DFT results

- tetragonal ordered Mg0.25Cd0.25Zn0.5O in No. 82, neutral missing Mg atom, 32 atoms per supercell, pure elements as reference: HSE06 formation energy 8.63 eV